Simulation summary

Compound, Space group, Case, Functional, Remark, Result
Mo-for-Al substitution at the Σ11 (113) symmetric [1-10] tilt GB in Al₃Sc (L1_2), -, "most stable site, one solute atom per 1.11 nm²", DFT (r2SCAN), -, smallest Mo-Al spacing around the Mo solute 2.81 Å; smallest Mo-Sc spacing around the Mo solute 2.89 Å; Bader charge of solute Mo -1.22 e; molybdenum solute atomic volume from Voronoi analysis 17.3 Å^3
wurtzite GaN, P6₃mc, "complex formed by an As dopant on a N site and a Ca dopant on a Ga site, charge 0, spin 1/2, about C3v symmetry", r²SCAN on HSE06 geometries, -, net unpaired spin on all arsenic atoms combined 0.56 electrons; net unpaired spin on all calcium atoms combined 0.09 electrons; net unpaired spin on all gallium atoms combined 0.03 electrons; net unpaired spin on all nitrogen atoms combined 0.32 electrons
"Zn_3 on Mo(110)-(2×1)-O (0.5 ML, threefold hollow sites)", -, "lowest form found, unreacted with the surface", DFT-PBEsol, the same calculation in r2SCAN+rVV10 missed its lab check, "cluster binding energy per atom vs. separated adatoms on the surface (positive = bound) 0.24 eV; reaction energy for cluster(N) → cluster(N−1) + isolated adatom, all adsorbed 0.37 eV; energy per atom relative to the bulk metal 0.30 eV; mean adsorption energy per atom relative to free atoms (positive = exothermic) 1.28 eV"
Ga diffusion in fcc Cu along the Σ3 (111) symmetric tilt grain boundary with tilt axis [1-10], -, -, DFT-PBEsol, the same calculation in r2SCAN missed its lab check, "ΔE_seg (reference: most stable solute site in bulk Cu, negative = segregation favored) 0.00 eV"
polar orthorhombic (Pca21) Hf₀.₅Zr₀.₅O₂ with Ba on 6.25% of the cation sites and W on 6.25% of the cation sites, -, "stress-free, one quasi-random Hf14Zr14Ba2W2O64 cell, uniform polarization reversal with oxygen crossing the cation planes, through Pbcm", HSE06 on r²SCAN+rVV10 geometries, not checked against measurements, ferroelectric switching barrier 148.2 meV per formula unit
amorphous SiO2 with 4.1 OH per nm², -, "band of the antisymmetric Si-O stretch of O bonded to two Si (mixed with the O-C stretch of CH3 bonded to O; one mode per cell) at the reacting site after the step O-H* + Si(nPr)(OMe)3 → O-Si(OMe)3* + C3H8, 1.5 nm² cell", rev-vdW-DF2, "such values missed their lab check in r2SCAN+rVV10; one small patch, and a learned potential made the glass; the product may have lower forms", wave number (harmonic) 1098 cm^-1
amorphous In-Ga-Zn oxide (In:Ga:Zn = 5:1:6), -, "Zn atom (bonded to 4 O; 3.24 Å from the defect) at an O vacancy (charge 0; the missing O was bonded to 1 In and 2 Zn; nearest metals In at 1.3 Å, Zn at 1.7 Å, Zn at 2.7 Å, Zn at 2.8 Å and Zn at 3.2 Å)", DFT (r2SCAN), not checked against measurements; a learned potential made the glass; includes a lasting rearrangement of the glass; with the core hole its sign may differ, Zn 1s XPS binding energy shift (initial-state approximation) referenced to the mean of all Zn sites in the defect-free film 0.54 eV; initial-state Zn 1s core-level shift (CLS) from the same atom's binding energy in the pristine structure 0.45 eV
bare rutile SnO2(110), -, "reaction Sn(Me2amd)2* + H(Me2amd)(g) → Sn(Me2amd)3* + H* (on O) (Me2amd = N,N'-dimethylacetamidinate) at a top Sn atom (originally bonded to 5 O), 1.29 nm² cell", RPBE//r²SCAN+rVV10, not checked against measurements; a state may be metastable; sensitive to the slab's thickness, energy of reaction for ligand uptake 0.15 eV
orthorhombic Sb₂Se₃, Pnma, "Ge dopant on a Se site, on the 4c site with 3 Sb neighbours at a mean 2.87 Å", hybrid DFT (HSE06), -, (4+/2+) transition level above the valence band 0.54 eV; (4+/2+) transition level below the conduction band 0.90 eV; (2+/0) transition level above the valence band 0.66 eV; (2+/0) transition level below the conduction band 0.78 eV; (0/2-) transition level above the valence band 1.04 eV; (0/2-) transition level below the conduction band 0.40 eV
Ta(110) with a terrace F coverage of 7.3 nm⁻², -, "etch step *TaOF + *F → TaOF2(g) (the Ta is an adatom, and takes F from the terrace), 1.23 nm² cell", rev-vdW-DF2//r²SCAN+rVV10, not checked against measurements; its electronic state is in doubt; the open-shell product is less sure, reaction energy including product desorption 4.30 eV
exchange reaction Sn(CH₃)₄(g) + Si₂H₆(g) → SnH(CH₃)₃(g) + CH₃SiH₂SiH₃(g), -, -, ωB97M-V//ωB97X-D3(BJ), not checked against measurements, enthalpy change of the reaction at 298 K -14.8 kJ/mol; reaction Gibbs energy Δ_rG at 100 °C and 1 bar -22.7 kJ/mol; reaction Gibbs energy Δ_rG at 200 °C and 1 bar -25.0 kJ/mol; reaction Gibbs energy Δ_rG at 300 °C and 1 bar -27.3 kJ/mol; reaction Gibbs energy Δ_rG at 400 °C and 1 bar -29.5 kJ/mol
Ir(100): cyclo[CH₂CH₂CH₂CH₂CHCH]* → cyclo[CH₂CH₂CH₂CHCHCH]* + H*, -, -, r²SCAN+rVV10//rev-vdW-DF2, not checked against measurements, ΔE_r (each adsorbed species calculated separately) -0.72 eV
the gas-phase ligand exchange GeH2(CH3)2 + Al(CH3)3 → GeH(CH3)3 + AlH(CH3)2, -, -, ωB97X-D3(BJ), -, ΔS_rxn at 298 K and 1 bar 0.1 J/(mol K); ΔZPVE from reactants to products 0.0 kJ/mol
amorphous In-Zn-O with In:Zn = 1:2, -, "Zn atom (neighbours O at 1.88, 1.92, 2.03 and 2.06 Å; nearest metal Zn at 2.82 Å; 2.57 Å from the defect) at interstitial H (charge +1; as a hydroxyl; nearest metals Zn at 2.3 Å, Zn at 2.4 Å, In at 2.5 Å, Zn at 2.5 Å and Zn at 2.6 Å)", HSE06 ΔSCF on r²SCAN geometries, "not checked against measurements; a learned potential made the glass; without the cell's charged background, about 0.2 eV higher per unit of positive charge", ΔBE(Zn 2p) relative to the Zn mean in the defect-free film 0.27 eV
monoclinic (P21/c) ZrO₂ with Al on 3.12% of cation sites and H on 1.56% of anion sites, -, "stress-free, one quasi-random Zr31AlO63H cell", r²SCAN+rVV10, -, "average dynamical charge of Al, Born (transverse) 3.40 e; average dynamical charge of Zr, Born (transverse) 5.27 e; average dynamical charge of O, Born (transverse) -2.63 e; average dynamical charge of H, Born (transverse) -0.91 e"
"clean Ge(111)-2x2, adatom model", -, "reaction GeH3SiH3(g) → GeH2SiH3* + H* (dissociative adsorption; GeH2SiH3 goes to the Ge rest atom and H to the Ge adatom) at an adatom and the nearest rest atom (bare Ge and bare Ge), 1.66 nm² cell", transition-state theory on rev-vdW-DF2//r²SCAN+rVV10, r2SCAN+rVV10 missed its lab check on barriers; a lower path may exist, "log10 of the rate in s⁻¹ per unoccupied site for gas-phase reactant at 1 Torr crossing the barrier at 300 °C -2.5; log10 of the rate in s⁻¹ per unoccupied site for gas-phase reactant at 1 Torr crossing the barrier at 400 °C -2.0; log10 of the rate in s⁻¹ per unoccupied site for gas-phase reactant at 1 Torr crossing the barrier at 500 °C -1.5; lg(k/s⁻¹), adsorbed state → TS, at 300 °C 5.1; lg(k/s⁻¹), adsorbed state → TS, at 400 °C 6.0; lg(k/s⁻¹), adsorbed state → TS, at 500 °C 6.6"
amorphous In-Ga-O with In:Ga = 2:1, -, "O atom (bonded to 4 In; 3.82 Å from the defect) at an O vacancy holding one H (charge -1; as H on metal; the missing O was bonded to 2 In and 1 Ga; nearest metals Ga at 1.5 Å, In at 2.0 Å, In at 2.6 Å, In at 3.2 Å and Ga at 3.2 Å)", HSE06 on r²SCAN geometries, "such values missed their lab check; a learned potential made the glass; it may ionize in a larger cell; metals trap two of the electrons, and in HSE06 such forms are almost never as stable as charge +1", nuclear quadrupole coupling constant C_Q of ¹⁷O -2.94 MHz
"aqueous cleavage of the Sn-O bond of Sn(OH)3-OZn(OH)(H2O)2 (a cluster model of an oxide of In, Ga, Zn or Sn, such as IGZO or ITO) by oxalic acid", -, "3 further explicit waters, etchant at 1 mol/L, a path on which the metal first binds the new group", r²SCAN-D4/SMD//B3LYP-D4, "this method missed its lab check; the change with temperature is unreliable; the metal has fewer neighbors than in many solids, so may react far more easily than its film; the metal may hold too few waters; ωB97M-V's barriers on metals are below measured ones; forms with a further bridge, which can be much lower, were left out", decadic logarithm of the Eyring–Polanyi rate per bond in s⁻¹ at 80 °C with etchant at 1 mol dm⁻³ 1.3
N₂ on Ru(0001) with 3.1 Me-amd nm⁻² preadsorbed, -, "1.59 nm² cell, Me-amd: N,N'-dimethylacetamidinate", optB88-vdW//rev-vdW-DF2, the same calculation in rev-vdW-DF2 missed its lab check on clean surfaces; the clean surface's cell may differ in width, ΔE_ads relative to the clean surface (positive = weaker adsorption) -0.04 eV
the aqueous cleavage of the Si-Si bond of SiH2(OH)-SiH3 (a cluster model of silicon) by F⁻ with NH4⁺, -, "3 further explicit waters, etchant at 1 mol/L, its parts already together, associative path", ωB97M-V/SMD//B3LYP-D4, this method missed its lab check, gas-phase electronic component of the free-energy barrier at 25 °C 2.6 kJ/mol; contribution of implicit solvation to the free energy of activation at 25 °C -3.9 kJ/mol; vibrational zero-point term in the activation Gibbs energy at T = 25 °C 6.2 kJ/mol; thermal enthalpy contribution to the Gibbs free energy of activation at 25 °C -0.3 kJ/mol; contribution of the entropy of activation to ΔG‡ at 25 °C (−TΔS‡) 51.1 kJ/mol
HfZrO4, Pc, "C on O's site next to Mg on Hf's site, polar orthorhombic phase, Hf and Zr in alternate (001) planes, charge -1, spin 1/2, on the O site with 2 Hf and 1 Zr at a mean 2.11 Å, about C1 symmetry, nucleus: Mg with 6 O at 1.96 to 2.44 Å and 1 C at 2.33 Å, part of the defect, 2.33 Å from the atom with the most spin", hybrid DFT (HSE06), -, ²⁵Mg NQCC -8.70 MHz; quadrupole asymmetry parameter 0.85; spin density integrated over the atom's Voronoi cell 0.016 electrons; atomic s spin population ρ_s (PAW sphere) -0.001 electrons; p-orbital spin population in the atom's PAW sphere 0.001 electrons; d-projected spin magnetization within the atom's PAW sphere 0.002 electrons
Zn2SnO4 (P4122) with Ta on 12.5% of the Sn sites (1.5×10²¹ cm⁻³), -, "periodic array of neutral dopants, at the undoped r2SCAN lattice, no spin-orbit coupling", DFT (r2SCAN), not checked against measurements, mean energy of the Ta d level in the conduction band relative to the VBM 4.30 eV; energy above the valence band edge of the bottom of the conduction-band Ta d level 3.86 eV; upper edge of the Ta d level in the conduction band relative to the VBM 4.79 eV; filling factor of the Ta d level inside the conduction band (CB) 0.0 %; Ta contribution to the Ta d-derived level in the conduction band 61 %
otherwise Cl-covered Si(001)-2×1, -, "reaction F* + H* → HF(g) (recombinative desorption) at the two atoms of one dimer (Si-F and Si-H), 2.36 nm² cell", transition-state theory on RPBE//r²SCAN+rVV10, r2SCAN+rVV10 missed its lab check on barriers; the products lie above the transition state; the saddle may be that of another motion, log_10 of the elementary rate constant k in s⁻¹ for passage over the barrier at T = 400 °C -5.4; log_10 of the elementary rate constant k in s⁻¹ for passage over the barrier at T = 600 °C -0.8; log_10 of the elementary rate constant k in s⁻¹ for passage over the barrier at T = 800 °C 2.0; log_10 of the elementary rate constant k in s⁻¹ for passage over the barrier at T = 1000 °C 4.0
rupture by HF in an aqueous medium of the silicon-silicon bond in the SiF₃-Si(SiH₃)(GeH₃)₂ cluster used to model SiGe, -, "3 further explicit waters, etchant at 1 mol/L, associative path", LC-ωPBE-D3(BJ)/SMD//B3LYP-D4, this method missed its lab check, "G(reactant complex) − G(separated reactants) at 25 °C 29.8 kJ/mol; ΔG of the first intermediate (adduct) vs. separated reactants at 25 °C 7.7 kJ/mol; Gibbs energy change from the separated reactants to transition state 2 (Si–Si bond scission) at 25 °C 104.8 kJ/mol; G(INT2) − G(separated reactants) at 25 °C (bond broken, new group on the center) 97.1 kJ/mol; G(TS3) − ΣG(isolated reactants) for Si–O bond making with H transfer at 25 °C 95.2 kJ/mol; G_rel of the product complex (25 °C, reference: infinitely separated reactants) -73.3 kJ/mol"
nickel silicide (Ni₂Si), Pnma, "Ru solute, rich limits set by the pure elements or spontaneous vacancies, ignoring other compounds", DFT (r2SCAN), this method missed its lab check, "activation energy for Ni-vacancy-mediated diffusion at equilibrium under Ni-rich conditions, referenced to the most stable site 2.51 eV; Si-rich equilibrium activation enthalpy of diffusion via V_Ni, with its most stable site as the zero of energy 1.72 eV"
amorphous In-Ga-O with In:Ga = 1:2, -, "O atom (bonded to 1 In and 2 Ga at 1.80 to 2.21 Å), defect-free, quenched sample 6", r²SCAN with semicore states, "such values missed their lab check; a learned potential made the glass; the sign means little, as η is near 1", nuclear quadrupole coupling constant C_Q of ¹⁷O -4.95 MHz
amorphous InGaZnO₄ quenched at 3 K/ps, -, "In atom (bonded to 6 O; to 7 O without the defect; 3.25 Å from the defect) at an O vacancy (charge +2; the missing O was bonded to 2 In and 1 Ga; nearest metals Ga at 2.3 Å, In at 2.5 Å, Zn at 2.6 Å, In at 2.9 Å and Zn at 3.2 Å)", DFT (r2SCAN), "not checked against measurements; a learned potential made the glass; includes a lasting rearrangement of the glass; without the cell's charged background, about 0.2 eV higher per unit of positive charge; with the core hole its sign may differ", In 1s XPS binding energy shift (initial-state approximation) referenced to the mean of all In sites in the defect-free film 0.41 eV; initial-state In 1s core-level shift (CLS) from the same atom's binding energy in the pristine structure -0.07 eV
SiO2 on the polar faces of 4H-SiC, -, Si atom (bonded to 3 O at 1.64 Å and 1 Si at 2.41 Å; 1.4 Å from the defect's centre; 2.6 Å into the amorphous SiO2 from the interface at the Si face (0001) of 4H-SiC) at an O vacancy (charge +2; 2.7 Å into the amorphous SiO2 from the interface at the Si face (0001) of 4H-SiC) in a stack, HSE06 ΔSCF, atoms' shifts narrowly missed their lab check; one small model of the interface; the frozen core made Si's shifts 12% too large in test molecules; not converged with the cell's size, ΔE_B(Si 2p) relative to the same atom in the defect-free system -0.20 eV
zinc blende AlSb, -, "Co dopant on an Al site, charge -1, 3 unpaired electrons, no free-carrier scattering, 1e20 defects/cm³, 300 K, relaxation-time approximation", r²SCAN + T-matrix and Boltzmann transport, this method missed its lab check on dopants that give free carriers; the defect's scattering is probably a little low; leaves out scattering by the defect's spin or reorientation, frequency at which the cumulative κ_L reaches 50% of its total 1.7 THz; cutoff phonon mean free path for 50% accumulation of κ_lat 270 nm
bixbyite Y₂O₃, -, "complex formed by a Ge dopant on an Y site and a N dopant on an O site, charge -2, on the Y site with 6 O at 2.28 Å, atom: N with 1 Ge at 1.86 Å and 3 Y at 2.28 to 2.36 Å, part of the defect", r²SCAN ΔSCF, such values missed their lab check, N 1s core-level binding energy shift relative to substitutional N on the O site in charge state -1 0.64 eV; initial-state N 1s binding-energy shift with respect to the N_O defect with charge -1 0.62 eV; final-state contribution to the N 1s core-level shift relative to N on the O site in charge state -1 0.02 eV
antiferrodistortive SrTiO₃, -, "Zn dopant on a Ti site, charge -1, spin 1/2, about C1 symmetry, nucleus: O with 2 Ti at 1.89 to 2.08 Å and 3 Sr at 2.70 to 2.79 Å, 5.1 Å from the atom with the most spin", DD-PBE0 on HSE06 geometries, this charge is never the stable one; some of the distortion may be the host's own, "isotropic ¹⁷O hyperfine constant A_iso -5.40 MHz; axial component of the ¹⁷O hyperfine tensor, (A∥ − A_iso)/2 -6.98 MHz; spin density integrated over the atom's Voronoi cell 0.042 electrons"
Si_3≡Si• + NH₂ near the Al₂O₃/Si(001) interface, -, "0.9 Å into the Si from interface 1, the upper (001) face of Si against Al2O3", DFT (r2SCAN), "one site in one model; the site was built around H, so may be tight; a lower structure may be missing; the passivant also bonds to other atoms; its depth differs with its charge; not checked against measurements", "ΔE_pass vs. N₂ and H₂ molecules, Fermi level at the Si midgap (exothermic < 0) -2.20 eV; reaction energy for passivation by NH₃ with release of 1/2 H₂ (E_F at Si mid-gap, negative = exothermic) -1.21 eV"